CuRhTe₄ (space group P2/m) | r²SCAN+rVV10 | shear modulus: 28.7 GPa | Young's modulus: 70.1 GPa | Poisson ratio: 0.22 | density: 7.54 g/cm³ | hydrostatic bulk modulus: 38.6 GPa | universal anisotropy index: 0.67
Y₃GaO (space group Pm-3m) | r2SCAN meta-GGA | nearest neighbours (Y–O): 2.34 Å | nearest neighbours (Y–Ga): 3.31 Å